crystal & space group & functional & remark & energy relative to the composition-weighted average of NiO2 and PtO2 in their P-3m1 forms [meV per atom] \\
\hline
nickel platinum oxide NiPtO4 & P2/m & PBE & doubtful: it includes the strain energy of another functional's geometry & 18.33 \\